Simulation summary

According to r2SCAN+rVV10, a freestanding (101)-oriented tetragonal HfO₂ (P42/nmc) thin film with a thickness of 6 cation layers (Miller indices referred to a 3.6 × 3.6 × 5.2 Å cell, clean surfaces, 1 Ca substituting for Hf and 1 O vacancy per 45 Å² cell, dopants in the central layers) (remark: not checked against measurements; the doped film is only metastable) has an average effective coordination number (ECN) of calcium atoms of 7.6, a mean calcium bond length ⟨d⟩ of 2.385 Å, a mean Bader charge qB of calcium of 1.60 e, a min. V_O–Ca spacing of 4.07 Å and an average bond vector change in regions remote from the dopants of 0.13 Å.